Computed values

harmonic transition-state theory on rev-vdW-DF2 run on surface reaction Mo(C6H6)(CO)3* → Mo(cyclo[CCHCHCHCHCH])(CO)3* + H* on Mo(110) with a preadsorbed NH coverage of 9.1 per nm², surface cell area 1.75 nm² (remark: this method missed its lab check on clean surfaces' barriers; the layer rearranges into a lower form than its reference; the barrier may be too high, as the path starts above the reactants' lowest state; counts from the reactant's rearranged layer; the top may be too high, as its layer is in a higher form than the reactant's; may be too fast, as any rise to the separated fragments isn't counted) finished: log10 of the forward rate coefficient in s⁻¹ at 200 °C = -1.3, log10 of the forward rate coefficient in s⁻¹ at 300 °C = 1.3, log10 of the forward rate coefficient in s⁻¹ at 400 °C = 3.2
HSE06 run on near-interface H interstitial at Si3N4 on GaN(1-100), on the a-Si3N4 side, 0.8 Å from interface 2, bonds: 1 N at charge +1, 1 Ga and 1 Si at charge -1 (remark: one site in one model) finished: total spin moment in charge state +1 = 0.00 Bohr magnetons, shortest bond distance from the H atom, to a neighbouring N, charge state +1 = 1.044 Å, q_IAO(H), charge state +1 = 0.30 e
RPBE//rev-vdW-DF2 run on chlorine loss from adsorbed SiClF3 (SiClF3* → SiF3* + Cl*) on the Ni/Si-terminated NiSi(010) slab with bulk axes b < a < c finished: apparent activation energy relative to the gas-phase reactant = 0.87 eV
PBEsol run on Ta at the coincidence interface of Cu(111) with C-terminated 3C-SiC(-1-1-1), one solute atom per 0.72 nm², matched at 13:9 surface cells, rotated by 13.9°, SiC strained by -1.4% and -1.4% (remark: the same calculation in r2SCAN missed its lab check; an idealized interface, with no sites tried inside the SiC; includes a transfer of charge that parted faces wouldn't have) finished: ΔW_sep per solute atom (Rice-Wang), solute on the SiC fracture surface, negative for embrittlement = -1.38 eV